Simulation summary

Formula & Symmetry & Method & E$_{mix}$ (ref. Zr$_{2}$TiPd$_{2}$Ni$_{2}$As$_{4}$ and Hf$_{2}$TiPd$_{2}$Ni$_{2}$As$_{4}$, both Pm) [meV per atom] \\
\hline
monoclinic HfZrTiPd$_{2}$Ni$_{2}$As$_{4}$ & Pm & DFT-PBEsol & 0.652 \\